DFT results

Formula	Space group	System	Method	Remark	Result
VCu₃P₂ (vanadium copper phosphide)	No. 129	-	r2SCAN+rVV10	-	ΔHf -0.21 eV/atom
Ta₂Au₂Ge (tantalum gold germanide)	No. 85	-	r²SCAN	-	density 15.84 g/cc; energy above the convex hull of competing phases 84 meV per atom; cohesive energy (E_coh) 5.49 eV/atom; DOS(EF) 0.40 per eV per atom
potassium hexafluorosilicate	No. 225	-	HSE06	relaxed again to a volume 10% larger than its try's	Heyd–Scuseria–Ernzerhof (HSE06) bulk modulus B 20 GPa; G_HSE06 10 GPa; modulus of elasticity (HSE06) 25 GPa
Ni2O3	R-3	double counting: following, bands: r2scan, kelvin: 600	r2SCAN+DMFT at 600 K, paramagnetic	-	Eg (DMFT, paramagnetic) 1.2 eV; largest long-lived local moment along one axis in paramagnetic DMFT 1.74 Bohr magnetons; largest equal-time local moment ⟨m_z²⟩^(1/2) from dynamical mean-field theory (DMFT) 1.83 Bohr magnetons
PmP2O6Br	P21/c	-	r2SCAN+rVV10	-	ΔHf -2.63 eV/atom
ZrNb₂O₇ (zirconium niobium oxide)	No. 52	-	r2SCAN+rVV10	-	volume 12.2 Å3/atom
Ru₃Bi₅ intermetallic	No. 2	-	r2SCAN+rVV10	-	density 10.09 g/cc; energy above the convex hull of competing phases 65 meV per atom; cohesive energy (E_coh) 4.04 eV/atom; DOS(EF) 0.42 per eV per atom
SrMn(CO₃)₂	No. 4	-	r2SCAN+U	-	volume 11.8 Å3/atom
Sc₂WOs₄IrB₂	No. 127	-	r²SCAN	-	net spin moment 0.00 μ_B/atom
TaO2(NO3)	Pnma	-	r2SCAN+rVV10	-	volume 13.8 Å3/atom
V₂Fe₄Si₅ (vanadium iron silicide)	No. 72	double counting: fixed, kelvin: 600	PBEsol+DMFT at 600 K with a fixed double counting, paramagnetic	-	gap in the paramagnetic DMFT spectral function 0.0 eV; DMFT mass enhancement 1/Z 1.80; Sommerfeld parameter γ per f.u. in dynamical mean-field theory (DMFT) 57.3 mJ/(mol K²); largest long-lived local moment along one axis in paramagnetic DMFT 0.70 Bohr magnetons; largest equal-time local moment ⟨m_z²⟩^(1/2) from dynamical mean-field theory (DMFT) 1.89 Bohr magnetons
dicalcium silicide	No. 85	-	r2SCAN+rVV10	-	bulk modulus B0 36 GPa
Ta₃Te (tantalum telluride)	No. 12	-	r²SCAN	-	volume 22.4 Å3/atom
Mg₂Mn₂GeSi	No. 99	-	r²SCAN	-	ΔHf -0.28 eV/atom
AlTiS₃ (aluminum titanium sulfide)	No. 160	-	r2SCAN+rVV10	the magnetic order is undecided	maximum atomic magnetic moment μ_max 0.75 Bohr magnetons; magnetization 0.04 T; absolute spin polarisation at the Fermi level 28 %
manganese distannide	No. 140	-	r²SCAN	-	bulk modulus B0 56 GPa
AlV8N9	R-3m	-	r²SCAN	-	ΔHf -1.35 eV/atom
CoAgSnGe₂ (cobalt silver tin germanide)	No. 4	-	r²SCAN	-	ΔHf 0.06 eV/atom
Ta3Al3Bi4	Cm	-	r2SCAN+rVV10	-	density 10.06 g/cc; energy above the convex hull of competing phases 86 meV per atom; cohesive energy (E_coh) 4.75 eV/atom; DOS(EF) 0.53 per eV per atom
Sr₂LaTaO₆ (strontium lanthanum tantalum oxide)	No. 7	-	HSE06	-	computed bandgap 5.76 eV
NiCuAuSe (nickel copper gold selenide)	No. 71	-	r2SCAN+rVV10	-	maximum atomic magnetic moment μ_max 0.79 Bohr magnetons; magnetization 0.00 T; absolute spin polarisation at the Fermi level 0.00 %; FM stabilisation energy against the most favourable competing order -53 meV per magnetic atom
Co₂FeAl intermetallic	No. 225	-	PBEsol	-	modulus of rigidity (G) 110 GPa; Young modulus 281 GPa
YPt₆In₂ intermetallic	No. 160	-	r²SCAN	-	volume 19.2 Å3/atom
FrNiO₂ (francium nickel oxide)	No. 64	-	r²SCAN	-	modulus of rigidity (G) 14 GPa; Young modulus 37 GPa